Computed values

crystal & symmetry & case & theory & remark & result \\
\hline
Ti$_{3}$Ni$_{4}$ & R$\bar{3}$, no. 148 & Rh$_\text{Ni}$ center (14-fold site), 1 in every 16 substituted & SevenNet-0 (machine-learned potential) & - & substitution energy -0.70 eV \\
W$_{2}$MoVTe$_{8}$ & P3m1, no. 156 & - & r2SCAN+rVV10 & - & largest spin moment on one atom 1.233 μB \\
Hf$_{3}$Rh$_{2}$NiGa$_{3}$(10$\bar{1}$0) surface & P$\bar{6}$2m, no. 189 & 12.3 Å slab & PET-OMat-S (machine-learned potential) & - & surface energy 1.81 J/m² \\
6H-BaFeO$_{3}$ & P6$_{3}$/mmc, no. 194 & - & vdW-DF-C09 & doubtful: it includes the strain energy of another functional's geometry & energy of formation -2.38 eV per atom \\